{"formula": "monoclinic HfO2", "sg": "P21/c", "case": "Mo on Hf's site, net spin 2 μB at charge -2 and 1 μB at charge -3", "xc": "r²SCAN", "remark": "one charge is never the lowest (negative U); one charge would lose its carrier to a band; the host also self-traps holes; such energies were too low in their lab check", "vertical luminescence energy for valence-band hole capture, initial defect charge -3 [eV]": 3.51}